| formula | space group | case | method | result |
|---|---|---|---|---|
| TiNbSi4 | No. 12 | neutral silicon vacancy (next to 1 Nb, 4 Si and 3 Ti), 36-atom cell | GGA-PBEsol | density of states within about 0.4 eV of the Fermi level 0.342 states/eV per atom |
| (311)-oriented neptunium(IV) oxide surface | No. 225 | 8.0 Å film | GGA-PBEsol | net moment 1.00 μB/atom |
| Sc2FeAl4Si2 | No. 139 | - | r²SCAN | density of states within about 0.4 eV of the Fermi level 0.403 states/eV per atom |
| Hf2Au2In | No. 136 | - | r²SCAN | density of states within about 0.4 eV of the Fermi level 0.521 states/eV per atom; shear modulus (Hill average) 63.06 GPa; Young's modulus (Hill average) 165.3 GPa; elastic constant C11 207.1 GPa; elastic constant C12 105.8 GPa; elastic constant C13 112.7 GPa |
| TaSn2 | No. 153 | substitutional lead on the tin site, 1 in 18 | GGA-PBEsol | density of states within about 0.4 eV of the Fermi level 0.430 states/eV per atom |
| Ba2LaPd4Sn3 | C222 | Ca substituting for Ba, 1 in 6 | MACE-MPA-0 (machine-learned potential) | substitution energy 0.16 eV |
| Zr2TaGe2 | No. 127 | - | GGA-PBEsol | density of states within about 0.4 eV of the Fermi level 0.482 states/eV per atom; shear modulus (Hill average) 100.8 GPa; Young's modulus (Hill average) 249.7 GPa; elastic constant C11 300.4 GPa; elastic constant C12 97.56 GPa; elastic constant C13 104.8 GPa |
| HfZrTi2N4 | P4mm | - | GGA-PBEsol | bulk modulus 273 GPa |
| Y3RhGa3Si2 | No. 157 | neutral gallium antisite on the yttrium site, 27-atom cell, from the pure elements | GGA-PBEsol | defect formation energy 2.40 eV |
| Sc2Zr2BiAs | I4mm | Sn substituting for Bi, 1 in 5 | HSE | density of states within about 0.4 eV of the Fermi level 0.724 states/eV per atom |
| lithium borocarbide | No. 187 | - | GGA-PBEsol | bulk modulus 156 GPa |
| (110)-oriented ZrPbO4 surface | No. 109 | 12.3 Å film | r²SCAN | ionization energy 7.92 eV |
| Sr4Cu4Bi3Sb | No. 44 | - | HSE | energy of formation -0.73 eV/atom |
| (110)-oriented Fr5HF4 surface | No. 87 | 13.7 Å film | GGA-PBEsol | electron affinity 0.83 eV |
| Fr2NaRhF6 | No. 225 | substitutional chlorine on the fluorine site, 1 in 18 | r²SCAN | lattice constant a 9.002 Å; mean distance from the doped site to its nearest neighbour 2.293 Å; change in volume per atom 4.747 % |
| (100)-oriented FrNa2SbS4 surface | No. 121 | 3.7 Å film | HSE | surface energy 0.24 J/m2 |